Computed values

Formula & Symmetry & System & Theory & Density of states within about 0.2 eV of the Fermi level [states/eV per atom] & Spin polarisation near the Fermi level [%] & Largest spin moment on one atom [μB] \\
\hline
orthorhombic RuCo$_{5}$Cu$_{2}$ intermetallic & Immm & [001]–[100] shear strain: +3% & LDA (VWN) & 1.402 & -44.24 & 1.502 \\